First-principles data

crystal & space group & case & method & remark & result \\
\hline
Heusler SnCo2Ti & No. 225 & - & DFT (PBE) & doubtful & DOS within ~0.2 eV of E_F 0.289 states/eV per atom; spin polarization P close to the Fermi level 83.81 % \\
barium iron tantalate & No. 123 & -3% biaxial strain in the (001) plane, other dimensions held & rev-vdW-DF2+U & not the ground state & DOS within ~0.2 eV of E_F 0.051 states/eV per atom; spin polarization P close to the Fermi level -21.67 %; largest local spin magnetic moment μ_spin 4.283 Bohr magnetons \\